Calculated properties

SevenNet-0 (machine-learned potential) predicts that the (11-20) surface of GaAlAsSb [R3m] (8.4 Å film) has a surface energy σ of 0.43 J/m^2.
PBE+D3(BJ) predicts that the (100) surface of CsNa2BO3 [Pmmn] (11.7 Å film) (remark: doubtful: it includes the strain energy of another functional's geometry) has a surface energy σ of 0.78 J/m^2.
GGA-PBE gives the (100) facet of W2Ti [Fmmm] (4.7 Å thick film) (remark: doubtful: it includes the strain energy of another functional's geometry) a surface energy σ of 3.13 J/m^2.
GGA-PBEsol predicts that the (100) surface of HfTiO4 [Pmn21] (3.9 Å film) has a surface energy σ of 0.50 J/m^2.
MACE-MPA-0 (machine-learned potential) predicts that the (001) surface of PdCu3As2 [P-4m2] (5.9 Å film) has a surface energy σ of 0.49 J/m^2.
GGA-PBEsol gives the (100) surface of Sc4InN5 [C2/m] (4.6 Å film) a surface energy σ of 3.38 J/m^2.
GGA-PBEsol predicts that the (010) facet of titania (TiO2) [Pnma] (3.8 Å thick film) (remark: doubtful: it includes the strain energy of another functional's geometry) has a surface energy σ of 0.37 J/m^2. When TiO2 (rutile, P42/mnm) is measured, the mean surface energy is 2.2 J/m² (calorimetry).
GGA-PBE gives the (001) facet of Rb5H4Cl [I4/mmm] (9.3 Å thick film) a surface energy σ of 0.10 J/m^2.
r²SCAN predicts that the (110) facet of IrCoHfSi2 [Cmme] (9.5 Å thick film) (remark: doubtful: it includes the strain energy of another functional's geometry) has a surface energy σ of 2.13 J/m^2.
GGA-PBE gives the (110) facet of half-Heusler lithium zinc nitride (8.7 Å thick film) a surface energy σ of 1.02 J/m^2.
GGA-PBE gives the (100) facet of FeTl2GeTe4 [I-42m] (8.2 Å thick film) (remark: doubtful: it includes the strain energy of another functional's geometry) a surface energy σ of 0.18 J/m^2.
PET-OMAD-S (machine-learned potential) gives the (010) facet of AlGaIn2As4 [Cm] (4.2 Å thick film) a surface energy σ of 0.53 J/m^2.
LDA predicts that the (0001) facet of Zr3N2 [R-3c] (7.9 Å thick film) (remark: doubtful: it includes the strain energy of another functional's geometry) has a surface energy σ of 2.75 J/m^2.
LDA predicts that the (10-11) facet of GST124 (GeSb2Te4) [R-3m] (7.3 Å thick film) has a surface energy σ of 0.49 J/m^2.
LDA gives the (110) facet of B2 ruthenium aluminide (8.5 Å thick film) (remark: doubtful: it includes the strain energy of another functional's geometry) a surface energy σ of 2.64 J/m^2.
EAM (force field) predicts that the (010) facet of Cu2NiPt [C2/m] (7.9 Å thick film) has a surface energy σ of 2.36 J/m^2.
GGA-PBEsol gives the (100) facet of β-NaFeO2-type zinc germanium nitride (5.4 Å thick film) a surface energy σ of 1.63 J/m^2.
GGA-PBEsol gives the (001) surface of rock-salt CaO [Fm-3m] (9.6 Å film) a surface energy σ of 0.72 J/m^2. Measurements on CaO (Fm-3m) find a mean surface energy of 1.37 J/m² (296 K, surface enthalpy from heat of dissolution of powder, heat of solution calorimetry).
PET-MAD-S 1.6+D3(BJ) (machine-learned potential) gives the (001) facet of NaSb [P21/c] (11.2 Å thick film) a surface energy σ of 0.38 J/m^2.
LDA gives the (110) facet of Al2CoIr [Fm-3m] (4.1 Å thick film) (remark: doubtful: it includes the strain energy of another functional's geometry) a surface energy σ of 2.74 J/m^2.
SevenNet-l3i5 (machine-learned potential) gives the (110) facet of PbSnS2 [P4/mmm] (11.8 Å thick film) a surface energy σ of 0.05 J/m^2.
GGA-PBEsol gives the (11-20) facet of Ga2InAs2Sb [P3m1] (4.3 Å thick film) a surface energy σ of 0.42 J/m^2.
EAM (force field) gives the (10-10) facet of nickel monoaluminide (NiAl) [R-3m] (6.3 Å thick film) a surface energy σ of 1.71 J/m^2.
GGA-PBE gives the (11-20) facet of TiSiC2 [R3m] (4.8 Å thick film) a surface energy σ of 2.06 J/m^2.
PET-OMat-S (machine-learned potential) gives the (11-20) facet of elemental mercury (Hg) [P6/mmm] (8.4 Å thick film) a surface energy σ of 0.05 J/m^2.
GGA-PBEsol gives the (111) facet of fluorite-type barium chloride (4.2 Å thick film) a surface energy σ of 0.21 J/m^2.
LDA gives the (101) surface of AlCu [P4/mmm] (10.7 Å film) (remark: doubtful: it includes the strain energy of another functional's geometry) a surface energy σ of 0.91 J/m^2.
SevenNet-l3i5 (machine-learned potential) predicts that the (010) facet of TiHf2CN2 [Imm2] (4.5 Å thick film) has a surface energy σ of 1.39 J/m^2.
GGA-PBEsol predicts that the (111) facet of Au3Cr [Pm-3m] (4.7 Å thick film) has a surface energy σ of 1.09 J/m^2.
PET-MAD-S 1.6 (machine-learned potential) gives the (100) facet of SnPb4Se5 [I4/mmm] (8.8 Å thick film) a surface energy σ of 0.26 J/m^2.
GGA-PBE predicts that the (10-10) surface of ZrTi [P-3m1] (10.5 Å film) (remark: doubtful: it includes the strain energy of another functional's geometry) has a surface energy σ of 1.67 J/m^2.
r²SCAN predicts that the (001) facet of iron(III) tantalate (FeTaO4) [P21/c] (7.6 Å thick film) (remark: not the ground state) has a surface energy σ of 1.42 J/m^2.